Calculated properties

MgZnSe2 (space group R3m), +0.5% uniaxial strain along [11-20]
functional: PBEsol
strain energy: 0.108 meV per atom
uniaxial stress σ (positive in tension): 0.286 GPa

HfSeTe, 2D sheet, in-plane ε_xx = ε_yy = +2.4%
functional: PBE
strain energy: 8.236 meV per atom
avg. in-plane σ_2D (tension > 0): 1.404 N/m

Ga4P3N (space group Cm), -1.2% biaxial strain in the (010) plane
functional: GFN1-xTB (tight binding)
strain energy: 2.676 meV per atom
average of the two in-plane principal stresses (tension taken as positive): -1.789 GPa

Pb4S3Se (space group R-3m), -2% biaxial strain in the (0001) plane
functional: PET-OMat-S (machine-learned potential)
strain energy: 4.346 meV per atom
average of the two in-plane principal stresses (tension taken as positive): -1.281 GPa

N4NbW2Zr (space group Pmm2), -0.5% isotropic strain within the (001) plane
functional: PET-OMat-S (machine-learned potential)
strain energy: 0.964 meV per atom
average of the two in-plane principal stresses (tension taken as positive): -2.878 GPa

CuPt-ordered Ga0.5Al0.5As, uniaxial [0001] strain of +0.75%
functional: PET-OMat-S+D3(BJ) (machine-learned potential)
strain energy: 0.473 meV per atom
uniaxial stress σ (positive in tension): 0.911 GPa

V2GeO4F2 (space group Pnma), -1% biaxial strain in the (100) plane
functional: PET-OMat-S (machine-learned potential)
strain energy: 1.127 meV per atom
average of the two in-plane principal stresses (tension taken as positive): -1.462 GPa

MgNa2Sn (space group P6_3/mmc), +1.5% isotropic strain within the (0001) plane
functional: PET-OMat-S (machine-learned potential)
strain energy: 2.821 meV per atom
average of the two in-plane principal stresses (tension taken as positive): 1.040 GPa

CSi6Sn (space group P-42m), uniaxial [001] strain of +2.25%
functional: RPBE
strain energy: 3.145 meV per atom
uniaxial stress σ (positive in tension): 2.412 GPa

ordered Si0.5Ge0.25Sn0.25 (space group P3m1), uniaxial [11-20] strain of +1.5%
functional: PET-OMat-S (machine-learned potential)
strain energy: 1.483 meV per atom
uniaxial stress σ (positive in tension): 1.312 GPa

Ge5SiN8 (space group R-3m), +3% biaxial strain in the (0001) plane, other dimensions held
functional: PET-OMat-S+D3(BJ) (machine-learned potential)
strain energy: 30.51 meV per atom
average of the two in-plane principal stresses (tension taken as positive): 15.56 GPa

Co3Te4 (space group Fd-3m), +3% (001) biaxial strain, out-of-plane dimension fixed
functional: PBE
remark: doubtful
strain energy: 19.79 meV per atom

GeBiSbTe4 (space group C2/m), -1.6% biaxial strain in the (001) plane
functional: MACE-MPA-0 (machine-learned potential)
strain energy: 2.578 meV per atom
average of the two in-plane principal stresses (tension taken as positive): -0.825 GPa

Mg2AsI (space group R3m), +1.5% biaxial strain in the (0001) plane
functional: PBEsol
strain energy: 3.391 meV per atom
average of the two in-plane principal stresses (tension taken as positive): 1.143 GPa

Br10K3ORe2 (space group I4/mmm), uniaxial [001] strain of -2%
functional: MACE-MPA-0 (machine-learned potential)
strain energy: 0.470 meV per atom
uniaxial stress σ (positive in tension): -0.209 GPa

Co2NiS2Sn2 (space group C2/m), uniaxial [001] strain of +1%
functional: MACE-MPA-0 (machine-learned potential)
strain energy: 0.650 meV per atom
uniaxial stress σ (positive in tension): 1.310 GPa